Computed values

A surface Al atom (bonded to 3 N, and to Cl of the adsorbate; 0.1 Å above the adsorbate-free surface's top heavy atom) beside reacted MoO2Cl2 (split into ClMoO2 (on Al and N) and Cl (on Al)) on clean (10-10)-oriented AlN surface (adsorption density 1.08 nm⁻²) was studied in HSE06 ΔSCF on r2SCAN+rVV10 geometries (remark: its lab check passed, but had no case like this; its calibration, in a metal, may not carry over; other products may be lower), where its core-level Al 2p3/2 binding energy (from the vacuum level of the adsorbate-free surface, calibrated to one measured line) equals 77.36 eV. SiBr3⁺ formation from gas-phase SiClBr3 (e⁻ + SiClBr3 → SiBr3⁺ + Cl + 2e⁻) was studied in ωB97M-V//ωB97X-D3(BJ) (remark: not checked against measurements), where its thermochemical threshold energy at 0 K equals 12.10 eV. the gas-phase ion-pair formation e⁻ + BClBr → BBr⁺ + Cl⁻ + e⁻ was studied in PBE0-D3(BJ)//ωB97X-D3(BJ) (remark: not checked against measurements), where its thermochemical threshold energy at 0 K equals 9.79 eV. Within transition-state theory on rev-vdW-DF2//r2SCAN+rVV10, the reaction MoF6 → MoF5* + F* on W(110) surface covered by half a monolayer of oxygen on triply coordinated sites in a (2×1) pattern (in-plane cell area 1.13 nm², pressure of the gas 10 Pa) (remark: this method missed its lab check on sticking probabilities; other bonds change too) is found to have a log10 of the reverse rate constant in s⁻¹ (250 °C) of 11.5. Ni_Mo in molybdenum disilicide [I4/mmm] was studied in RPBE + defect scattering theory (remark: not checked against measurements; only the initial slope, as a whole at.% may add far less), where its residual resistivity in the dilute limit (averaged over directions) equals 87.8 μΩ cm per at.%. a free-standing (111) film of 10 cation layers cut from polar orthorhombic (Pca21) ZrO2 (polar axis c, with 4 H2O taken up on each face and 1 × (H⁺ taken off on the positive face and H⁺ added on the negative face) per 46 Å² cell) was studied in r2SCAN on r2SCAN+rVV10 geometries (remark: not checked against measurements; some molecules are loosely bound and turn easily; sensitive to the arrangement of H), where its vacuum level at the polarization's positive face minus that at its negative face equals 1.04 eV. Al_In in bixbyite indium oxide (In site with S6 symmetry, charge state +2, free-carrier scattering neglected, defect concentration 1 × 10²⁰ cm⁻³) was studied in HSE06 (partly with r2SCAN force constants) + T-matrix and Boltzmann transport (remark: the same calculation in r2SCAN missed its lab check on dopants that give free carriers; rough, as an atom is too loosely held to be harmonic), where its lattice thermal conductivity at 300 K (with only the defect's mass change) equals 12.3 W/(m K). An In atom (bonded to 5 O at 2.06 to 2.30 Å) in amorphous multicomponent oxide with In, Ga and Zn cations in a mole ratio of 3:1:2 (melt-quench model no. 3, without defects) was studied in HSE06 on r2SCAN geometries (remark: such values missed their lab check, which had only other elements; a learned potential made the glass), where its quadrupole coupling C_Q of ¹¹⁵In equals 182 MHz. the O-atom transfer RuOF4(g) + CO(g) → RuF4(g) + CO2(g) was studied in r2SCAN-D4 on a saddle from the learned potential OrbMol-v2 (remark: not checked against measurements; DFT didn't confirm this saddle), where its transition-state electronic energy relative to the separated reactants (singlet path) equals 83.7 kJ/mol and its transition-state electronic energy relative to the separated reactants (quintet path) equals 143.5 kJ/mol. Ge_Sb in aluminum antimonide (net charge -1 per defect, number density 1 x 10^20/cm^3, scattering by free charge carriers excluded) was studied in r2SCAN + T-matrix and Boltzmann transport (remark: this method missed its lab check on dopants that give free carriers), where its lattice thermal conductivity at 300 K (with only the defect's mass change) equals 42.4 W/(m K). H_C in 3C-silicon carbide was studied in r2SCAN with HSE06 band edges (remark: an unsure finite-size correction; such peaks were too low in GaN), where its emission peak if radiative (electron capture at charge +3) equals 0.69 eV. Within RPBE on rescaled r2SCAN geometries, a freestanding 1.47-nm-thick (110)-oriented thin film of rhodium aluminide [Pm-3m] (7-atomic-layer film with current flowing along [001] at 300 K) (remark: not checked against measurements) is found to have a ballistic conductance per width of 11.0 G₀/nm, a ballistic conductance per cross-sectional area of 0.572 ×10¹⁵ S/m², a ratio to the bulk's ballistic conductance per area of 1.19 and a ratio to the bulk's conductivity (at the same constant relaxation time) of 1.02. Within r2SCAN, an O atom (bonded to 3 In and 1 Ga; 3.89 Å from the defect) at interstitial H (charge +1; as a hydroxyl; nearest metals In at 2.6 Å, Ga at 2.6 Å, In at 2.6 Å, Ga at 2.6 Å and In at 2.9 Å) in amorphous multicomponent oxide with In, Ga and Zn cations in a mole ratio of 2:1:1 (remark: such values missed their lab check; a learned potential made the glass; includes a lasting rearrangement of the glass; the sign means little, as η is near 1) is found to have a quadrupole coupling C_Q of ¹⁷O of -1.28 MHz and a field-gradient asymmetry η of 0.98. Within HSE06 on r2SCAN geometries, antimony-doped 4H-SiC (P6_3mc) containing 1.3×10²¹ cm⁻³ of substitutional Sb_Si (2.78% of that sublattice) (periodically repeated neutral dopants, k site coordinated by 4 C, r2SCAN lattice constants of the pristine host, site symmetry 3m, no SOC) (remark: this method missed its lab check; another form is close in energy, and other methods may prefer it) is found to have an optical effective mass along c (undoped host with as many electrons in rigid bands) of 0.695 m_e and an optical effective mass perpendicular to c (undoped host with as many electrons in rigid bands) of 0.365 m_e. Within RPBE, S at the coincidence interface of Rh(111) with Ti(0001) (one solute atom per 1.00 nm², matched at 16:13 surface cells, rotated by 13.9°, Ti strained by 1.6% and 1.6%) (remark: not checked against measurements; an idealized interface, with no sites tried inside the Ti; a lower, rearranged form isn't counted) is found to have a segregation energy from a substitutional site in bulk Rh (negative if bound) (most stable site) of -1.08 eV. Al-substituted anatase TiO2 with 2 Al on the Ti sublattice and 1 vacancy on the O sublattice per 8 f.u. (lowest arrangement found, (101) film at -2% biaxial strain, space group P-1) was studied in r2SCAN+rVV10 (remark: not checked against measurements; the anatase cell is partly reconstructed; functionals give different space groups; for one orientation of the dopants), where its mean bond length of Al equals 1.821 Å, its shortest bond of Al equals 1.779 Å, its effective coordination number of Al equals 4.7, its largest displacement of Al from its ideal site equals 0.27 Å, its mean bond length of Ti equals 1.930 Å and its shortest bond of Ti equals 1.782 Å. Within ωB97M-V//ωB97X-D3(BJ), gaseous SeMe(SiH3) (name: methyl(silyl)selenium) is found to have a Se 4p share of the orbital emptied by vertical ionization of 89 %, a H 1s share of the orbital emptied by vertical ionization of 9 % and a root-mean-square radius of the orbital emptied by vertical ionization of 1.6 Å. a single O adatom on bare θ-TaN(0001), ending in Ta was studied in transition-state theory on RPBE with rev-vdW-DF2's prefactor (remark: the same calculation in r2SCAN+rVV10 missed its lab check on barriers), where its rate per path of hopping in the easiest direction (25 °C) equals 0.059 s⁻¹, its rate per path of hopping in the easiest direction (100 °C) equals 43 s⁻¹, its rate per path of hopping in the easiest direction (250 °C) equals 81000 s⁻¹ and its rate per path of hopping in the easiest direction (400 °C) equals 5.3e+06 s⁻¹. Within scalar-relativistic r2SCAN, a neutral Br atom interacting with a neutral In atom in vacuum (lowest-lying state found, rV(r)/(Z_1Z_2) in atomic units) (remark: not checked against measurements) is found to have a screening function (0.3 Å apart) of 0.125, a screening function (0.35 Å apart) of 0.0986, a screening function (0.4 Å apart) of 0.0798, a screening function (0.45 Å apart) of 0.0632, a screening function (0.5 Å apart) of 0.0506 and a screening function (0.6 Å apart) of 0.0342. An O atom (bonded to 1 In, 1 Ga and 2 Zn; 3.98 Å from the defect) at interstitial H (charge -1; as H on metal; nearest metals Ga at 1.7 Å, Zn at 1.8 Å, Ga at 3.1 Å, In at 3.4 Å and In at 3.5 Å) in amorphous InGaZnO4 of low density (4.75 g/cm³) was studied in r2SCAN (remark: not checked against measurements; a learned potential made the glass; usually not the lowest form at this charge; without the cell's charged background, about 0.2 eV higher per unit of positive charge; with the core hole its sign may differ), where its initial-state O 1s binding-energy shift (relative to its element's mean in the defect-free film) equals -0.62 eV and its initial-state O 1s binding-energy shift (relative to the same atom without the defect) equals -0.40 eV. Within ωB97M-V//r2SCAN+rVV10, the reaction O-H* + MoO2Cl2 → O-MoO2Cl* + HCl at a full inhibitor layer of trimethoxy(propyl)silane (bound by Si(nPr)(OMe)3 + H* → SiC5H13O2* + CH4O; 2.8 per nm²), less one molecule per cell, on a-SiO2 (4.1 OH/nm²) (1.45 nm² supercell) (remark: not checked against measurements; one patch of a glass that a learned potential made; the slab has a lower form) is found to have a transition-state energy (relative to the separated reactants) of 0.05 eV, an activation barrier (from the adsorbed state) of 0.91 eV, a reaction energy (from the separated reactants to the adsorbed products) of -0.69 eV and a reaction energy (from the separated reactants to the separated products) of -0.35 eV. the gas-phase abstraction pathway from GaF3 + SiH3 to GaF2 + SiH3F was studied in r2SCAN-D4//ωB97X-D3(BJ), where its reaction enthalpy at 298 K equals -110.0 kJ/mol. the gas-phase reaction CH3CH(OH)CH2NCH2 → CH3C(CH2)OH + CH2NH was studied in optB88-vdW//PBE0-D3(BJ) (remark: not checked against measurements), where its reaction enthalpy at 298 K equals 59.3 kJ/mol. Within harmonic transition-state theory on RPBE//rev-vdW-DF2, the conversion of adsorbed N2H4 and adsorbed chlorine into adsorbed NH2NH and adsorbed HCl on Mo(110) (remark: only an estimate, as no saddle converged) is found to have a log10 of the forward rate constant in s⁻¹ (200 °C, per site at unit coverages) of -5.3, a log10 of the forward rate constant in s⁻¹ (300 °C, per site at unit coverages) of -1.9, a log10 of the forward rate constant in s⁻¹ (400 °C, per site at unit coverages) of 0.6 and a log10 of the backward rate constant in s⁻¹ (300 °C, per site at unit coverages) of 5.8.